Computed values

When an In atom (bonded to 5 O; 3.04 Å from the defect) at interstitial H (charge -1; as a hydroxyl; nearest metals Zn at 2.3 Å, Zn at 2.4 Å, Zn at 2.7 Å, In at 2.7 Å and In at 3.0 Å) in amorphous In-Zn-O with In:Zn = 2:1 is calculated with r²SCAN (remark: not checked against measurements; a learned potential made the glass; it may ionize in a larger cell; metals trap two of the electrons, and in HSE06 such forms are almost never as stable as charge +1; without the cell's charged background, about 0.2 eV higher per unit of positive charge; with the core hole its sign may differ), the In 1s XPS binding energy shift (initial-state approximation) referenced to the mean of all In sites in the defect-free film is 0.42 eV and the In 1s binding energy shift without final-state effects, relative to the same atom in the absence of the defect is 0.30 eV.